rev-vdW-DF2 gives an ordered monolayer of the amine C18H39N (R-NH2 → RNH2*, R = octadecyl) on bare GaN(10-10) (remark: this kind of calculation missed its lab check; at one density or more, protons moved, so the layer isn't quite the equation's product) a SAM packing density with the lowest energy per adsorbate (2.43 vs 3.04 vs 4.06) of 3.04 molecules/nm².

rev-vdW-DF2 predicts that an ordered monolayer of the sulfonic acid C10H5F17O3S (R-SO3H → RSO3* + H*, R = 1H,1H,2H,2H-perfluorodecyl, H* on a surface anion) on bare (1-102) surface of α-Al2O3 (remark: this kind of calculation missed its lab check) has a SAM packing density with the lowest energy per adsorbate (2.05 vs 2.74 vs 3.08) of 2.05 molecules/nm².

r²SCAN+rVV10 on rev-vdW-DF2 geometries gives an ordered monolayer of the amine C4H11N (R-NH2 → RNH2*, R = butyl) on Ta-terminated (0001) face of θ-TaN (remark: this kind of calculation missed its lab check) a SAM packing density with the lowest energy per adsorbate (3.84 vs 4.48 vs 5.38) of 3.84 molecules/nm².

BEEF-vdW on rev-vdW-DF2 geometries gives an ordered monolayer of the thiol C10H5F17S (R-SH → RS* + ½ H2, R = 1H,1H,2H,2H-perfluorodecyl) on clean rhodium (111) surface (remark: this kind of calculation missed its lab check) a SAM packing density with the lowest energy per adsorbate (2.3 vs 2.68 vs 3.22) of 3.22 molecules/nm².

rev-vdW-DF2 gives an ordered monolayer of the phosphonic acid C6H7O3P (R-PO(OH)2 → RPO3H* + ½ H2, R = phenyl) on clean nickel (111) surface (remark: this kind of calculation missed its lab check) a SAM packing density with the lowest energy per adsorbate (3.21 vs 3.85 vs 4.81) of 3.85 molecules/nm².

r²SCAN+rVV10 on rev-vdW-DF2 geometries predicts that an ordered monolayer of the phosphonic acid C6H6F9O3P (R-PO(OH)2 → RPO3H* + H*, R = 1H,1H,2H,2H-perfluorohexyl, H* on a surface anion) on bare rutile SnO2(110) (remark: this kind of calculation missed its lab check; sensitive to the slab's thickness; at one density or more, a proton has passed between the heads, so the equation gives their average form; at one density or more, protons moved, so the layer isn't quite the equation's product) has a SAM packing density with the lowest energy per adsorbate (1.86 vs 2.33 vs 3.11) of 1.86 molecules/nm².

r²SCAN+rVV10 on rev-vdW-DF2 geometries gives an ordered monolayer of the amine C4H11N (R-NH2 → RNH2*, R = butyl) on bare WC(0001), ending in W (remark: this kind of calculation missed its lab check) a SAM packing density with the lowest energy per adsorbate (3.9 vs 4.55 vs 5.47) of 3.90 molecules/nm².

r²SCAN+rVV10 on rev-vdW-DF2 geometries gives an ordered monolayer of the amine C12H27N (R-NH2 → RNH2*, R = dodecyl) on bare hexagonal La2O3(0001) (remark: this kind of calculation missed its lab check) a SAM packing density with the lowest energy per adsorbate (2.99 vs 3.74 vs 4.99) of 3.74 molecules/nm².

optB88-vdW on rev-vdW-DF2 geometries gives an ordered monolayer of the amine C18H39N (R-NH2 → RNH2*, R = octadecyl) on bare tetragonal SrTiO3(001), SrO-ended (remark: this kind of calculation missed its lab check) a surface density that minimises the energy per molecule, of the two values 3.3 and 4.95 of 4.95 molecules/nm².

rev-vdW-DF2 gives an ordered monolayer of the alcohol C12H26O (R-OH → RO* + ½ H2, R = dodecyl) on unmodified RuAl (110) surface (remark: this kind of calculation missed its lab check; r2SCAN+rVV10's magnetism here may be an artefact) a SAM packing density with the lowest energy per adsorbate (3.19 vs 3.99 vs 5.32) of 3.99 molecules/nm².

r²SCAN+rVV10 on rev-vdW-DF2 geometries gives an ordered monolayer of the phosphonic acid C12H24F3O3P (R-PO(OH)2 → RPO3H* + ½ H2, R = 12,12,12-trifluorododecyl) on clean aluminum (111) surface (remark: this kind of calculation missed its lab check) a SAM packing density with the lowest energy per adsorbate (3.63 vs 4.15 vs 4.84) of 3.63 molecules/nm².

optB88-vdW on rev-vdW-DF2 geometries gives an ordered monolayer of the phosphonic acid C8H19O3P (R-PO(OH)2 → RPO3H* + ½ H2, R = octyl) on unmodified ZrN (100) surface (remark: this kind of calculation missed its lab check) a SAM packing density with the lowest energy per adsorbate (3.18 vs 3.82 vs 4.77) of 4.77 molecules/nm².

r²SCAN+rVV10 on rev-vdW-DF2 geometries gives an ordered monolayer of the aminosilane C8H21NSi (O-H* + R-SiMe2(NMe2) → O-SiMe2R* + HNMe2, R = butyl) on Si(111), with one OH on each top Si atom (remark: this kind of calculation missed its lab check) a SAM packing density with the lowest energy per adsorbate (2.23 vs 2.61 vs 3.13) of 2.23 molecules/nm².

rev-vdW-DF2 gives an ordered monolayer of the phosphonic acid C8H19O3P (R-PO(OH)2 → RPO3* + H2, R = octyl) on clean platinum (111) surface (remark: this kind of calculation missed its lab check) a SAM packing density with the lowest energy per adsorbate (3.75 vs 4.28 vs 5) of 4.28 molecules/nm².

r²SCAN+rVV10 on rev-vdW-DF2 geometries gives an ordered monolayer of the carboxylic acid C7H5F9O2 (R-COOH → RCOO* + ½ H2, R = 1H,1H,2H,2H-perfluorohexyl) on clean copper (100) surface (remark: this kind of calculation missed its lab check) a SAM packing density with the lowest energy per adsorbate (2.25 vs 2.63 vs 3.16) of 2.25 molecules/nm².

optB88-vdW on rev-vdW-DF2 geometries gives an ordered monolayer of the phosphonic acid C6H7O3P (R-PO(OH)2 → RPO3H* + H*, R = phenyl, H* on a surface anion) on unmodified MgO (100) surface (remark: this kind of calculation missed its lab check; at one density or more, protons moved, so the layer isn't quite the equation's product; at one density or more, the molecules pull a cation off the surface, and may etch it) a SAM packing density with the lowest energy per adsorbate (3.25 vs 3.79 vs 4.55) of 4.55 molecules/nm².

BEEF-vdW on rev-vdW-DF2 geometries gives an ordered monolayer of the amine C10H6F17N (R-NH2 → RNH2*, R = 1H,1H,2H,2H-perfluorodecyl) on pristine m-ZrO2(-111) (remark: this kind of calculation missed its lab check) a surface density that minimises the energy per molecule, of the two values 2.25 and 3.38 of 2.25 molecules/nm².

r²SCAN+rVV10 on rev-vdW-DF2 geometries predicts that an ordered monolayer of the phosphonic acid C11H26NO3P (R-PO(OH)2 → RPO3H* + ½ H2, R = 11-aminoundecyl) on clean iridium (111) surface (remark: this kind of calculation missed its lab check) has a SAM packing density with the lowest energy per adsorbate (3.93 vs 4.49 vs 5.24) of 3.93 molecules/nm².

optB88-vdW on rev-vdW-DF2 geometries predicts that an ordered monolayer of the thiol C4H10S (R-SH → RS* + H*, R = butyl, H* on a surface anion) on unpassivated (010) face of β-Ga2O3 (remark: this kind of calculation missed its lab check) has a SAM packing density with the lowest energy per adsorbate (1.46 vs 2.91 vs 4.37) of 1.46 molecules/nm².